First-principles data

LiGeVO5 (space group P2_1/m) by DFT (r2SCAN) => computed band gap Eg 2.54 eV
LiBaLaTe3 (space group Cmcm) by r2SCAN+rVV10 => energy separation between the two highest valence bands 0.00 eV
K2LiVBr6 (space group C2/m) by r2SCAN+U+rVV10 => hole effective mass along the b axis 4.9 m0, hole effective mass at 9° from the c axis 5.9 m0, hole effective mass at 9 degrees from the direction perpendicular to the bc plane 14 m0
RbMnPuS3 (space group Cmcm) by r2SCAN+rVV10 shifted to the HSE06 gap => refractive index for 589 nm light polarised parallel to the a-axis 2.53, refractive index along the b axis at 589 nm 2.10, RI at 589 nm (along c) 2.56
LaGaSe2 (space group Cm) by r2SCAN+rVV10 => C44 39.9 GPa, C55 35.9 GPa, C66 51.6 GPa, C15 0.7 GPa, C25 0.9 GPa, C35 -1.4 GPa
Ca(SeH)I (space group P6_3mc) by r2SCAN+rVV10 => energy separation between the two highest valence bands 0.00 eV
Sr2Cu3In (space group Fmmm) by DFT (r2SCAN) => small-sphere absorption in water over the 400–700 nm range 30 μm²/μm³, small-sphere absorption in water over the 700–1350 nm range 6.5 μm²/μm³
Ag2GeF8 (space group C2/m) by r2SCAN+rVV10 shifted to the HSE06 gap => long-wavelength limit of the optical refractive index n∞ 1.77, high-frequency dielectric constant 3.13, refractive index n (λ = 589 nm) 1.92, birefringence in the long-wavelength limit 0.235, birefringence value (Δn) at λ = 589 nm 0.325, direct absorption onset at α = 1 μm⁻¹ 2.69 eV
Ti3BiN (space group Cmcm) by DFT (r2SCAN) => titanium 3d occupation number per atom 2.8, occupied Ti 3d band center relative to the Fermi level -2.01 eV, bismuth 6s occupation number per atom 1.7, occupied Bi 6s band center relative to the Fermi level -12.05 eV, bismuth 6p occupation number per atom 3.7, occupied Bi 6p band center relative to the Fermi level -3.75 eV
Sr4YbF10 (space group I4/mmm) by DFT (r2SCAN) => reflectivity at 450 nm 4 %, reflectivity at 550 nm 3 %, reflectivity at 633 nm 4 %, reflectivity at 650 nm 5 %
ReO3Cl (space group P2_1/c) by r2SCAN+rVV10 => electron DOS effective mass 8.1 m0, effective conduction band density of states (300 K) 5.8e+20 cm^-3, energy separation to the next conduction band 0.00 eV, hole mass 5.4 m0, effective hole mass for density of states calculations 5.2 m0, effective valence band density of states (300 K) 3e+20 cm^-3
LaYPd4 (space group Cmcm) by DFT (r2SCAN) => bulk modulus K 104 GPa